First-principles data

We ran transition-state theory on r2SCAN+rVV10 on the ligand transfer F* + AlH(CH3)2 → H* + AlF(CH3)2, which hands H to a top Zr atom (originally bonded to 6 F) on β-ZrF4(-111) (1.80 nm² cell) (remark: this method missed its lab check on barriers; a higher saddle may lie on the way; a lower path may exist; the products lie above the transition state) and found that its log10 of the surface reaction rate constant in s⁻¹ at 150 °C, from the adsorbed state is 6.3, its log10 of the surface reaction rate constant in s⁻¹ at 250 °C, from the adsorbed state is 7.6 and its log10 of the surface reaction rate constant in s⁻¹ at 350 °C, from the adsorbed state is 8.5. When the reaction Al(CH3CH(CH2)CH3)2(Cp)* → Al(CH3CH(CH2)CH3)2* + (Cp)* on Al/Ru-terminated RuAl(110) is calculated with optB88-vdW//rev-vdW-DF2 (remark: the same calculation in rev-vdW-DF2 missed its lab check; an adsorbate's ring lies on the surface, and has nearly left its metal), the forward activation barrier from the adsorbed reactant is 0.31 eV. We ran RPBE//rev-vdW-DF2 on the H-elimination step cyclo[CH(CH$_2$CH$_3$)CH$_2$CH$_2$CH$_2$CH$_2$]* → cyclo[C(CH$_2$CH$_3$)CH$_2$CH$_2$CH$_2$CH$_2$]* + H* on an Rh(100) slab (remark: the reactant is unbound in this method, so this means little) and found that its forward activation barrier from the adsorbed reactant is 1.10 eV. When a C atom (bonded to 3 H and C; one of 6 alike) of intact adsorbed Al(OiPr)3 on hydroxylated (0001) surface of α-Al$_2$O$_3$ with a bridging OH density of 15.3 nm⁻² (coverage = 0.73/nm2) is calculated with PBEsol ΔSCF on r2SCAN+rVV10 geometries (remark: not checked against measurements), the core-level C 1s binding-energy shift (relative to C bonded to 3 H and C in gaseous Al(OiPr)3) is -1.07 eV. When the reaction Al(CH2CHCH2)I* → Al(CH2CHCH2)* + I* on Al-terminated Ni2Al3(10-11) is calculated with harmonic transition-state theory on rev-vdW-DF2 (remark: this method missed its lab check on barriers), the 200 °C forward rate constant, log10(k/s⁻¹) is 10.6, the 300 °C forward rate constant, log10(k/s⁻¹) is 10.9, the 400 °C forward rate constant, log10(k/s⁻¹) is 11.1 and the base-10 logarithm of the per-site reverse rate constant in s⁻¹ at 300 °C and unit coverages is 10.2. When GaN with dual cation substitution by Ca (8.33%) and Zr (8.33%) in the layered-hexagonal (h-BN-type) phase, layers held planar (film constrained in plane to the (0001) net of the wurtzite phase, equibiaxial strain -2%, alloy modeled by one Ga$_{40}$Ca$_4$Zr$_4$N$_{48}$ SQS) is calculated with r2SCAN+rVV10, the effective coordination number around Ga is 3.2, the d$_{mean}$(Ga), bond length is 1.849 angstrom, the effective coordination number around Ca is 4.1, the d$_{mean}$(Ca), bond length is 2.213 angstrom, the effective coordination number around Zr is 4.0 and the d$_{mean}$(Zr), bond length is 2.045 angstrom. When a Ni dopant on a Mg site in magnesium oxide (MgO) (charge 0, spin 1, about Oh symmetry, nucleus: Ni with 6 O at 2.11 Å, part of the defect and with the most spin) is calculated with r2SCAN on HSE06 geometries (remark: transition-metal guests' couplings missed their lab check; the orbital term is left out, and may be large), the dipolar hyperfine parameter T for ⁶¹Ni (A$_∥$ = A$_{iso}$ + 2T) is 0.00 MHz. We ran r2SCAN+rVV10//rev-vdW-DF2 on the reaction NH3* + O* → NH2* + OH* on Pt(111) (remark: not checked against measurements) and found that its energy change of the surface reaction, each species adsorbed on its own is 0.59 eV.